Q: What does PBEsol on HSE06 geometries give for the Y(Al)–Sc(Al) complex in w-AlN (charge -1, spin 1/2, about C1 symmetry, nucleus: Al with 4 N at 1.87 to 1.90 Å, 5.31 Å from the atom with the most spin) (remark: the isotropic part lacks core polarization)?
A: The isotropic hyperfine parameter a for ²⁷Al is 31.8 MHz and the ²⁷Al dipolar hyperfine coupling b (A∥ = a_iso + 2b) is 0.86 MHz.